r2SCAN meta-GGA predicts that an O atom (bonded to 2 Ga and 1 Zn at 1.86 to 1.90 Å) in low-density amorphous structure of InGaZnO4 at 5.53 grams per cubic centimetre (defect-free, quenched sample 6) (remark: such values missed their lab check; a learned potential made the glass) has a ¹⁷O NMR quadrupolar coupling parameter C_Q of 4.76 MHz and a quadrupolar asymmetry parameter η_Q of 0.66.